DFT results

Within DFT-r2SCAN, a regular Si-Si bond with added NH near the interface of SiO2 on Si(001) (0.2 Å from interface 2 on the amorphous SiO2 side) (remark: one site in one model; shallow levels aren't counted; a lower structure may be missing) is found to have a stable charge state throughout the Si band gap of 0.00 e.